At the TASK level, BeLi<sub>2</sub>SiS<sub>4</sub> in I-4, #82 shows a calculated excess of the least direct gap over the band gap in TASK of 0.00 eV.
According to r²SCAN, M-TaDyO<sub>4</sub>(010) (remark: 4f levels left out) has an ionization energy of 7.89 eV.
According to TASK, Si<sub>2</sub>S<sub>3</sub> in Pnma, #62 has a calculated excess of the least direct gap over the band gap in TASK of 0.03 eV.
According to r²SCAN, ZnLa<sub>6</sub>Si<sub>2</sub> in Immm, #71 has a bulk modulus of 37 GPa.
At the r²SCAN level, Pr3HfSb5 in P63/mcm shows a volume of 28.1 Å³/atom.
At the r²SCAN+U level, CrCu<sub>6</sub>O<sub>8</sub> in Fm-3m, #225 (remark: without scattering by spins) shows a lattice thermal conductivity along a at 300 K by the Boltzmann equation in r2SCAN+U of 11.91 W/(m K), a lattice thermal conductivity along b at 300 K by the Boltzmann equation in r2SCAN+U of 11.91 W/(m K), a lattice thermal conductivity along c at 300 K by the Boltzmann equation in r2SCAN+U of 11.91 W/(m K), a lattice thermal conductivity in its best direction at 300 K by the Boltzmann equation in r2SCAN+U of 11.91 W/(m K) and a mean lattice thermal conductivity with one isotope of each element at 300 K by the Boltzmann equation in r2SCAN+U of 12.35 W/(m K).
At the GGA-PBEsol level, AlCo<sub>5</sub>Sc<sub>12</sub> in Immm, #71 (wavelength: 633, thickness: 10) shows a mean absorption of a small sphere in water from 400 to 700 nm of 15.1 μm² per μm³, a mean absorption of a small sphere in water from 700 to 1350 nm of 4.5 μm² per μm³ and a mean ε2 of the transitions between bands from 800 to 2500 nm of 42.6.
According to r²SCAN, from the optical spectrum, HfZrTi2Sb2 in I4mm has a plasma energy of the free electrons of 2.17 eV.
According to r²SCAN, TaCoCa<sub>2</sub>O<sub>6</sub> in P2<sub>1</sub>/m, #11 has a volume of 11.6 Å³/atom.
At the HSE level, GaGeSe in R-3m, #166 shows a calculated band gap of 1.03 eV.
At the r²SCAN level, GaNi<sub>3</sub>Ta<sub>2</sub> in P6<sub>3</sub>/mmc, #194 shows a bulk modulus of 220 GPa.
At the r²SCAN+rVV10 level, Hg3BeS4 in I-42m shows a volume of 22.1 Å³/atom.
At the r²SCAN level, SnTb5Te5 in C2/m, no. 12 shows a phonon-limited resistivity at 300 K along the best direction in r2SCAN of 30.92 μΩ cm.
According to r²SCAN with the gap of HSE06, with independent particles, orthorhombic W<sub>3</sub>Sc<sub>2</sub>O<sub>12</sub> has a highest principal long-wave refractive index of 1.78 and an energy of the single oscillator that stands for its dispersion of 9.3 eV.
According to HSE, SnPtSe in P2<sub>1</sub>3, #198 has a calculated band gap of 0.79 eV.
At the r²SCAN level, Nb<sub>4</sub>ScC<sub>4</sub>(31-2) in C2/m, #12 shows a surface energy of 1.93 J/m2.
At the HSE level, KMnF4 in P4/mmm shows a net moment of 0.00 μB/atom.
According to r²SCAN+U+rVV10, MnBr<sub>2</sub> in P-3m1, #164 has a share of the positive part of the expansion at 300 K that modes with a negative Grüneisen parameter cancel, by r2SCAN+U of 0.00 % and a product of Young's modulus and the square of r2SCAN+U's mean linear expansion at 300 K with dispersion forces of 15.8 J/(m³ K²).
According to r²SCAN, PdHf<sub>4</sub>C<sub>3</sub>(0001) in R-3m, #166 has a surface energy of 1.68 J/m2.
According to r²SCANh, lithium niobite (NbLiO<sub>2</sub>) has a calculated band gap of 2.40 eV.
At the Boltzmann equation in r²SCAN+rVV10 level, BaBi2O4 in C2/m shows a share of the lattice thermal conductivity that is tunnelling between modes at 300 K by the Boltzmann equation in r2SCAN of 13.05 %, a ratio of the best direction's lattice thermal conductivity to the worst's at 300 K by the Boltzmann equation in r2SCAN of 5.52, a lattice thermal conductivity in r2SCAN with dispersion forces at 300 K in the worst direction of 0.91 W/(m K), a mean width of the phonons, as a share of their frequency, in r2SCAN with dispersion forces at 300 K of 3.6 % and a mean lattice thermal conductivity at 300 K by the Boltzmann equation in r2SCAN of 2.43 W/(m K).
According to rev-vdW-DF2, rock-salt PbSe has a density of 8.11 g/cm³ and an energy above competing phases of -309 meV/atom. Measurements on it find a density of 8.26 g/cm³ (rock salt).
According to HSE, SnLa<sub>2</sub>O<sub>5</sub> in Pnma, #62 has a calculated least direct gap of 4.44 eV and a calculated band gap with spin-orbit coupling of 4.43 eV.
At the r²SCAN+rVV10 level, ZnHg<sub>2</sub>MgSe<sub>4</sub> in I-4, #82 shows a density of 6.34 g/cm³, an energy above competing phases of 30 meV/atom and a cohesive energy of 2.65 eV/atom.